Calculated properties

We ran TM on a neutral lead monovacancy in orthorhombic PbPdO2 (space group No. 74) (32 atoms/cell) and found that its near-Fermi-level density of states (DOS, window half-width ≈ 0.4 eV) is 0.351 states/eV per atom.

We ran r²SCAN on monoclinic V2SnPtS7Te (space group No. 8) and found that its near-Fermi-level density of states (DOS, window half-width ≈ 0.4 eV) is 0.391 states/eV per atom, its spin polarisation near the Fermi level is 42.52 %, its largest atomic spin magnetic moment is 1.408 Bohr magnetons and its formation energy referenced to the R3m phases of Sn3PtS7Te and V3PtS7Te is 30.73 meV/atom.